- unsaturated Ge bond with Ge_2Si back-bonds near the SiO2/Si0.25Ge0.75(001) interface, Si0.25Ge0.75 being strain-free, 0.5 Å from interface 2 on the Si0.25Ge0.75 side: HSE06 (remark: one site in one model; one charge is only metastable; this method failed its lab check on Si and SiC) ε(+1/0) − E_VBM, Si0.25Ge0.75 -0.54 eV